We ran BEEF-vdW on orthorhombic Sc2HfO (Cmmm, no. 65) and found that its mean atomic volume is 17.4 A^3/atom.

When orthorhombic Ca2FeO3 (Immm, no. 71) is calculated with PBEsol (remark: without LO-TO splitting), the highest-frequency Γ mode without LO–TO splitting is 692 cm^-1.

We ran PBEsol on In2Al3N5 (R3m) (at 20 GPa) (remark: doubtful) and found that its static εr is 9.3.

When tetragonal RuCu (I41/amd, no. 141) is calculated with PBEsol, the mean atomic volume is 12.4 A^3/atom.

When tetragonal LaAg2Al2 (I4/mmm, no. 139) (+3% uniaxial strain along [110]) is calculated with vdW-DF3-opt2, the D(E) averaged from about 0.2 eV below to about 0.2 eV above EF is 0.571 states/eV per atom, the strain energy per atom is 3.561 meV per atom and the σ (uniaxial, tension positive) is 1.802 GPa.

When trigonal AlGa3N2Sb2 (P3m1, no. 156) is calculated with HSE06, the lowest Γ-point phonon frequency excluding acoustic modes (imaginary reported as negative) is -34.86 cm^-1.

When trigonal InB5P4As2 (P3m1, no. 156) is calculated with r²SCAN, the mean atomic volume is 14.6 A^3/atom.

When NaLiBe2Sb2 (P-3m1) (+3.6% uniaxial strain along [11-20]) is calculated with HSE06, the calculated bandgap energy is 1.18 eV.

When AgNi7 (P4/mmm) is calculated with SevenNet-l3i5 (machine-learned potential), the formation enthalpy is 0.09 eV per atom.

We ran r²SCAN on tetragonal Zr2Ga (I4/mmm, no. 139) and found that its basal-plane ρλ is 11.55 10⁻¹⁶ Ω m² and its (ρλ)_c is 20.34 10⁻¹⁶ Ω m².

We ran HSE06 on rhombohedral PdPt2Bi2 (R-3m, no. 166) (-1% biaxial strain in the (0001) plane) and found that its lowest Γ-point phonon frequency excluding acoustic modes (imaginary reported as negative) is 78.06 cm^-1.

We ran TM on tetragonal Mo4ZrN4 (I4/m, no. 87) and found that its D(E) averaged from about 0.2 eV below to about 0.2 eV above EF is 0.466 states/eV per atom.

When Ruddlesden-Popper Sr2MnO4 (-1.2% biaxial strain in the (100) plane) is calculated with r²SCAN (remark: not the ground state), the magnetic moment per atom is 0.43 μB per atom.

When Ag3TaSSe3 (R3m) (-2.25% biaxial strain in the (0001) plane) is calculated with PBEsol, the lowest Γ-point phonon frequency excluding acoustic modes (imaginary reported as negative) is 39.81 cm^-1, the average high-frequency dielectric constant is 5.736, the isotropically averaged refractive index n(λ → ∞) is 2.395 and the extraordinary minus ordinary refractive index is 0.074.

We ran PBEsol on triclinic Rb2LiInBr2Cl4 (P-1, no. 2) (remark: without LO-TO splitting) and found that its highest-frequency Γ mode without LO–TO splitting is 332 cm^-1.

When tetragonal BaAg2SiSe4 (I-42m, no. 121) is calculated with TASK, the orientationally averaged effective hole mass (harmonic average) is 0.459 m_e.

We ran PET-OMat-S (machine-learned potential) on rhombohedral In3Ga4P4As3 (R3m, no. 160) and found that its formation enthalpy is -0.28 eV per atom.

We ran PBEsol on RuCuGaAl (F-43m) and found that its D(E) averaged from about 0.2 eV below to about 0.2 eV above EF is 0.437 states/eV per atom, its avg. Fermi velocity vF is 6.476 10⁵ m/s, its Hill-averaged shear modulus GH is 37.34 GPa, its E_VRH is 104.7 GPa, its elastic tensor component C11 is 184.9 GPa and its elastic tensor component C12 is 172.8 GPa.

We ran r²SCAN on cubic La4N3 (Pm-3m, no. 221) and found that its calculated bandgap energy is 0.00 eV.

When BeHg3TeS3 (R3m) is calculated with r²SCAN, the crystal density is 6.988 g/cm³, the average distance from each atom to its closest neighbor is 2.308 Å, the lattice parameter along the a axis is 8.136 Å, the unit cell dimension c is 10.38 Å, the average Te nearest-neighbor distance is 2.571 Å and the average S nearest-neighbor distance is 2.109 Å.

When tetragonal HfWCu (P4/nmm, no. 129) is calculated with MS-PBEl, the mean atomic volume is 16.0 A^3/atom.

We ran LDA on orthorhombic La3AsS2 (Immm, no. 71) (remark: doubtful: it includes the strain energy of another functional's geometry) and found that its formation enthalpy is -2.07 eV per atom.

When rhombohedral Pb3CdSe3Te (R3m, no. 160) is calculated with HSE06, the mean atomic volume is 28.9 A^3/atom.

When BaLaZn4 (P6/mmm) is calculated with r2SCAN+SOC, the mean atomic volume is 25.4 A^3/atom.